Calculated properties

When a trigonal Pb1 S2(101̄0) slab [P3̄m1, trigonal] is calculated with r2SCAN+rVV10, the γ_surf is 0.2 J/m².
We ran r2SCAN+rVV10 on a triclinic Al2 Ca4 Ge2 O12(1 1 1) slab [P1, triclinic] (remark: may be polar) and found that its γ_surf is 1.4 J/m².
We ran r2SCAN+rVV10 on a monoclinic Bi2 Sn3 Te6(1 1 0) slab [C2/m, monoclinic] and found that its γ_surf is 0.3 J/m².
We ran r²SCAN on the (311) surface of Si7C [P-43m] and found that its γ_surf is 1.3 J/m².
We ran r²SCAN on an orthorhombic F7 Rb1 Sc2(1 0 0) slab [Cmmm, orthorhombic] and found that its γ_surf is 0.3 J/m².
When a monoclinic Bi1 Cs2 Li1 O3(1 0 1̄) slab [P2₁/m, monoclinic] is calculated with r²SCAN, the γ_surf is 0.1 J/m².
When a tetragonal Rh1 Sr2(1 0 0) slab [I4/m, tetragonal] is calculated with r²SCAN, the γ_surf is 0.3 J/m².
We ran r²SCAN on the (101) surface of CoGa2S4 [I-4] (remark: may be polar) and found that its γ_surf is 0.7 J/m².
We ran r2SCAN+rVV10 on a monoclinic Al1 Ga1 S3(3 1 2̄) slab [Cm, monoclinic] (remark: may be polar) and found that its γ_surf is 0.7 J/m².
When a tetragonal Ca1 O4 Sb2(2 1 0) slab [P4₂/mbc, tetragonal] is calculated with r²SCAN, the γ_surf is 0.5 J/m².
When a trigonal Ba1 Bi2 O6(112̄2) slab [P3̄1m, trigonal] is calculated with r2SCAN+rVV10, the γ_surf is 0.9 J/m².
When an orthorhombic B1 C14 N1 Si16(1 0 1) slab [Pmm2, orthorhombic] is calculated with r²SCAN (remark: may be polar), the γ_surf is 3.6 J/m².
When an orthorhombic Ga2 Ge1 N4 Zn1(0 1 0) slab [Pmc2₁, orthorhombic] is calculated with r²SCAN (remark: may be polar), the γ_surf is 2.2 J/m².
When an orthorhombic C2 Mo3(0 1 3) slab [Fddd, orthorhombic] is calculated with r²SCAN, the γ_surf is 1.7 J/m².
When a rhombohedral Ba8 Bi10 O27(011̄2) slab [R3̄, rhombohedral] is calculated with r²SCAN (remark: perhaps lowered by a distortion), the γ_surf is 0.4 J/m².
We ran r²SCAN on the (100) surface of FeBe2Si3 [I4cm] (no spin) and found that its γ_surf is 1.8 J/m².
When a cubic Pt1 Rb2(1 1 1) slab [Fm3̄m, cubic] is calculated with r²SCAN, the γ_surf is 0.2 J/m².
We ran r²SCAN on an orthorhombic Co2 Pt1(0 0 1) slab [Cmcm, orthorhombic] and found that its γ_surf is 1.9 J/m².
We ran r2SCAN+rVV10 on a tetragonal Ge1 Te4(1 1 1) slab [I4̄2d, tetragonal] (remark: may be polar) and found that its γ_surf is 0.4 J/m².
When a monoclinic H1 Lu1 O1(0 1 1) slab [P2₁/c, monoclinic] is calculated with r²SCAN, the γ_surf is 1.1 J/m².
We ran r²SCAN on a C15 GdCo₂(3 3 1) slab and found that its γ_surf is 1.5 J/m².
When a rhombohedral Cu1 Ga2 Li4(112̄0) slab [R3̄m, rhombohedral] is calculated with r²SCAN, the γ_surf is 0.9 J/m².
When the (712) surface of Zn7(CN2)6(OH)F [Imm2] is calculated with r2SCAN+rVV10, the γ_surf is 0.8 J/m².
We ran r²SCAN on a tetragonal Ag3 P1 S4(0 0 1) slab [I4̄2m, tetragonal] and found that its γ_surf is 0.3 J/m².
When a tetragonal Al2 Os1(1 1 0) slab [I4/mmm, tetragonal] is calculated with r²SCAN, the γ_surf is 2.2 J/m².
When the (130) surface of Ta2NbB2 [Cmmm] is calculated with r²SCAN, the γ_surf is 3.5 J/m².
When the (101) surface of Al4C2SeS [I-4] is calculated with r²SCAN, the γ_surf is 1.5 J/m².
We ran r²SCAN on a triclinic Hg1 K1(1 0 0) slab [P1̄, triclinic] and found that its γ_surf is 0.2 J/m².
We ran r²SCAN on an orthorhombic Hf1 Mo1 V1(0 1 0) slab [Imma, orthorhombic] and found that its γ_surf is 2.7 J/m².
We ran PBEsol on an orthorhombic Ho1 Mg1 Sc1(1 0 2) slab [Pnma, orthorhombic] and found that its γ_surf is 1.1 J/m².
When a monoclinic Cl1 I2 Zn1(1 0 1̄) slab [C2, monoclinic] is calculated with r²SCAN, the γ_surf is 0.2 J/m².
We ran PBEsol on a monoclinic Co1 Ni5 S4(1 0 1̄) slab [C2, monoclinic] (nonmagnetic calculation) and found that its γ_surf is 1.0 J/m².